First-principles data

With HISS, we obtain for oxygen vacancy with 2 incorporated hydrogen atoms near the interface of monoclinic HfO2(001) on amorphous SiO2 (0.2 Å from interface 1, on the monoclinic HfO2 side) (remark: one site in one model; shallow levels aren't counted; the passivant doesn't stay bonded at the defect; the defect moves or rebonds away from this site; a nearby site is lower; a lower state of another sort isn't counted; includes a wider rearrangement of the stack) a stable charge with the Fermi level at the VBM of monoclinic HfO2 of 4 e and a stable charge with the Fermi level at the CBM of monoclinic HfO2 of -2 e.